Simulation summary

We ran r²SCAN on an O atom (bonded to 1 In and 3 Zn; 3.32 Å from the defect) at an O vacancy (charge 0; the missing O was bonded to 4 Zn; nearest metals Zn at 1.6 Å, Zn at 1.6 Å, Zn at 1.7 Å, Zn at 2.1 Å and Ga at 3.5 Å) in amorphous In-Ga-Zn oxide (In:Ga:Zn = 5:1:6) (remark: not checked against measurements; a learned potential made the glass; with the core hole its sign may differ) and found that its initial-state contribution to the O 1s binding energy shift from the average over O atoms in the defect-free film is -0.10 eV and its defect-induced initial-state shift in the O 1s binding energy of the same atom is -0.31 eV. We ran r²SCAN on an O atom (bonded to 2 In and 1 Zn; 2.97 Å from the defect) at an O vacancy (charge +2; the missing O was bonded to 1 In and 3 Zn; nearest metals Zn at 2.2 Å, Zn at 2.4 Å, Zn at 2.4 Å, In at 2.6 Å and Zn at 3.1 Å) in amorphous In-Zn-O with In:Zn = 1:3 (remark: not checked against measurements; a learned potential made the glass; without the cell's charged background, about 0.2 eV higher per unit of positive charge; with the core hole its sign may differ) and found that its initial-state contribution to the O 1s binding energy shift from the average over O atoms in the defect-free film is -0.42 eV and its defect-induced initial-state shift in the O 1s binding energy of the same atom is 0.30 eV. When an O atom (bonded to 4 Zn; to 3 Zn without the defect; 3.98 Å from the defect) at interstitial H (charge -1; as a hydroxyl; nearest metals Zn at 2.6 Å, In at 2.6 Å, In at 2.9 Å, In at 2.9 Å and In at 3.0 Å) in amorphous phase of In-Ga-Zn-O with 2:1:2 cation stoichiometry is calculated with r²SCAN (remark: not checked against measurements; a learned potential made the glass; it may ionize in a larger cell; metals trap two of the electrons, and in HSE06 such forms are almost never as stable as charge +1; without the cell's charged background, about 0.2 eV higher per unit of positive charge; with the core hole its sign may differ), the initial-state contribution to the O 1s binding energy shift from the average over O atoms in the defect-free film is -0.17 eV and the defect-induced initial-state shift in the O 1s binding energy of the same atom is 0.35 eV. We ran r²SCAN on an O atom (bonded to 2 In and 1 Ga; 2.47 Å from the defect) at an O vacancy (charge 0; the missing O was bonded to 3 In and 1 Ga; nearest metals In at 1.7 Å, Ga at 2.1 Å, In at 2.3 Å, In at 2.4 Å and Ga at 3.0 Å) in amorphous In-Ga-O with In:Ga = 1:2 (remark: not checked against measurements; a learned potential made the glass; with the core hole its sign may differ) and found that its initial-state contribution to the O 1s binding energy shift from the average over O atoms in the defect-free film is -0.04 eV and its defect-induced initial-state shift in the O 1s binding energy of the same atom is 0.38 eV. We ran r²SCAN on an O atom (bonded to 3 In and 1 Zn; 2.63 Å from the defect) at an O vacancy holding two H (charge +2; as one H on metal and a hydroxyl; the missing O was bonded to 2 In and 1 Zn; nearest metals Zn at 1.9 Å, In at 2.3 Å, In at 2.5 Å, Zn at 2.7 Å and In at 3.4 Å) in amorphous In-Zn oxide (In:Zn = 5:1) (remark: not checked against measurements; a learned potential made the glass; without the cell's charged background, about 0.2 eV higher per unit of positive charge; with the core hole its sign may differ) and found that its initial-state contribution to the O 1s binding energy shift from the average over O atoms in the defect-free film is 0.43 eV and its defect-induced initial-state shift in the O 1s binding energy of the same atom is 0.20 eV. We ran r²SCAN on an O atom (bonded to 1 In and 2 Ga; to 1 In and 3 Ga without the defect; 2.76 Å from the defect) at interstitial H (charge +1; as a hydroxyl; nearest metals Ga at 2.3 Å, Ga at 2.5 Å, Ga at 2.5 Å, Ga at 2.9 Å and Zn at 3.0 Å) in amorphous phase of In-Ga-Zn-O with 2:3:1 cation stoichiometry (remark: not checked against measurements; a learned potential made the glass; includes a lasting rearrangement of the glass; without the cell's charged background, about 0.2 eV higher per unit of positive charge; with the core hole its sign may differ) and found that its initial-state contribution to the O 1s binding energy shift from the average over O atoms in the defect-free film is 0.24 eV and its defect-induced initial-state shift in the O 1s binding energy of the same atom is -0.40 eV. When an O atom (bonded to 2 Ga and 2 Zn; 3.00 Å from the defect) at an O vacancy (charge +2; the missing O was bonded to 2 Ga and 1 Zn; nearest metals Ga at 1.9 Å, Ga at 2.0 Å, Zn at 2.0 Å, Zn at 3.2 Å and Ga at 3.3 Å) in amorphous Ga-Zn oxide (Ga:Zn = 2:1) is calculated with r²SCAN (remark: not checked against measurements; a learned potential made the glass; includes a lasting rearrangement of the glass; without the cell's charged background, about 0.2 eV higher per unit of positive charge; with the core hole its sign may differ), the initial-state contribution to the O 1s binding energy shift from the average over O atoms in the defect-free film is 0.50 eV and the defect-induced initial-state shift in the O 1s binding energy of the same atom is 0.17 eV. When an O atom (bonded to 1 In and 2 Ga; 2.84 Å from the defect) at interstitial H (charge -1; as H on metal; nearest metals Ga at 1.6 Å, In at 2.0 Å, In at 3.3 Å, Ga at 3.4 Å and Ga at 3.5 Å) in amorphous In-Ga-O with In:Ga = 1:5 is calculated with r²SCAN (remark: not checked against measurements; a learned potential made the glass; usually not the lowest form at this charge; without the cell's charged background, about 0.2 eV higher per unit of positive charge; with the core hole its sign may differ), the initial-state contribution to the O 1s binding energy shift from the average over O atoms in the defect-free film is 0.09 eV and the defect-induced initial-state shift in the O 1s binding energy of the same atom is -0.06 eV.